Simulation summary

1. CrB-type yttrium monosilicide, under uniaxial strain of -0.8% in the [100] direction: r2SCAN+D3(BJ)-ATM density of states within about 0.2 eV of the Fermi level 0.484 states/eV per atom, mean Fermi velocity 4.712 10⁵ m/s, energy relative to the unstrained cell 0.691 meV/atom, uniaxial stress, positive in tension -1.238 GPa
2. cubic CdSn in Pm-3m: rVV10 density of states within about 0.2 eV of the Fermi level 0.485 states/eV per atom
3. tetragonal AlAu2Pd2 in I4/mmm: HSE density of states within about 0.2 eV of the Fermi level 0.235 states/eV per atom
4. monoclinic CNbTi2 in C2/m: HISS density of states within about 0.2 eV of the Fermi level 0.606 states/eV per atom, mean Fermi velocity 3.703 10⁵ m/s
5. La3As2S in Immm: r²SCAN density of states within about 0.2 eV of the Fermi level 0.295 states/eV per atom
6. cubic ErMg3 in Fm-3m: PBEsol+SOC density of states within about 0.2 eV of the Fermi level 2.032 states/eV per atom, largest spin moment on one atom 2.289 μB, largest orbital moment on one atom, in size 3.303 μB
7. MoOBr2I2 in C2/m, +1.5% biaxial strain in the (001) plane: HSE density of states within about 0.2 eV of the Fermi level 0.100 states/eV per atom
8. cubic AsCu3S4 in P-43m: LDA (VWN) density of states within about 0.2 eV of the Fermi level 0.318 states/eV per atom
9. tetragonal AgRhSr2 in P4/mmm: r²SCAN (remark: doubtful) density of states within about 0.2 eV of the Fermi level 0.264 states/eV per atom
10. tetragonal MoRu4Y3 in P4/mmm: WC density of states within about 0.2 eV of the Fermi level 0.622 states/eV per atom
11. RuCoNiAl3 in P4mm: LAK density of states within about 0.2 eV of the Fermi level 0.317 states/eV per atom
12. Co2NiGe2 in R3m, at 4 GPa: HSE12 density of states within about 0.2 eV of the Fermi level 0.300 states/eV per atom
13. orthorhombic MoSi6Ta2 in C222: LDA density of states within about 0.2 eV of the Fermi level 0.319 states/eV per atom
14. tetragonal MoNi3Zn2 in P4/mmm: mBEEF density of states within about 0.2 eV of the Fermi level 0.545 states/eV per atom
15. cubic MoNi2 in Fd-3m, with the lattice vectors of NbNi2: GGA-PBEsol density of states within about 0.2 eV of the Fermi level 1.448 states/eV per atom, spin polarisation near the Fermi level -0.33 %, largest spin moment on one atom 0.058 μB
16. hexagonal BaGeZn in P63/mmc: GGA-PBEsol density of states within about 0.2 eV of the Fermi level 0.293 states/eV per atom